DFT-PBEsol run on (110)-oriented YNb₂Ru₃ surface (space group P4/mmm, No. 123), 4.4 Å film finished: density of states within about 0.2 eV of the Fermi energy = 0.751 states/eV per atom
r2SCAN+D3(BJ) run on (001)-oriented SrN surface (space group C2/m, No. 12), 13.3 Å film finished: density of states within about 0.2 eV of the Fermi energy = 0.621 states/eV per atom
rMS-RPBEl run on CaIrSn, thin film exposing the (100) face, about 11 Å thick (on the ordered crystal's own axes), with Sr for the outermost Ca finished: density of states within about 0.2 eV of the Fermi energy = 0.536 states/eV per atom
DFT-r2SCAN run on (110)-oriented Pt₃Ag₅ surface (space group P4/mmm, No. 123), 9.9 Å film finished: density of states within about 0.2 eV of the Fermi energy = 0.601 states/eV per atom
MS-PBEl run on ScAu, (110) film, about 14 Å thick finished: density of states within about 0.2 eV of the Fermi energy = 0.759 states/eV per atom
r2SCAN+rVV10 run on MnSnSe4 (space group C2/m) finished: density of states within about 0.2 eV of the Fermi energy = 0.144 states/eV per atom, spin polarization near EF = 33.38 %, largest local spin magnetic moment μ_spin = 3.431 μB
DFT-PBEsol run on (100)-oriented TiIn₂ surface (space group Cmmm, No. 65), 8.5 Å film finished: density of states within about 0.2 eV of the Fermi energy = 0.910 states/eV per atom
DFT-HSE06 run on (110)-oriented Co₃Ga₂ surface (space group P4/mmm, No. 123), 4.0 Å film (remark: doubtful: the cells may be in different spin or electronic states, so their differences needn't come from the stated change) finished: density of states within about 0.2 eV of the Fermi energy = 0.195 states/eV per atom, spin polarization near EF = 16.39 %, largest local spin magnetic moment μ_spin = 2.038 μB
DFT (LDA) run on (112̄0)-oriented BaMgZn₂Ga₂ surface (space group P3̄m1, No. 164), 8.8 Å film finished: density of states within about 0.2 eV of the Fermi energy = 0.523 states/eV per atom
DFT-HSE06 run on (110)-oriented L21 ScPt₂In surface, 6.9 Å film (remark: doubtful) finished: density of states within about 0.2 eV of the Fermi energy = 0.388 states/eV per atom
mBEEF run on (001)-oriented TaPt₂ surface (space group Pnma, No. 62), 8.5 Å film finished: density of states within about 0.2 eV of the Fermi energy = 0.465 states/eV per atom
DFT (LDA) run on (101)-oriented MoPt surface (space group P4/mmm, No. 123), 4.5 Å film (remark: doubtful) finished: density of states within about 0.2 eV of the Fermi energy = 1.216 states/eV per atom